Simulation summary

In$_{2}$AlN$_{2}$Sb (space group P$\bar{3}$m1); PET-OMat-S (machine-learned potential); bulk elastic modulus: 94 GPa
Hf$_{2}$MoPt (space group P4/mmm); HSE; bulk elastic modulus: 181 GPa
Ag$_{9}$NTe$_{3}$ (space group Pm$\bar{3}$m); GGA-PBEsol; bulk elastic modulus: 80 GPa
CrPt$_{6}$In (space group P4/mmm); MACE-MPA-0 (machine-learned potential); bulk elastic modulus: 211 GPa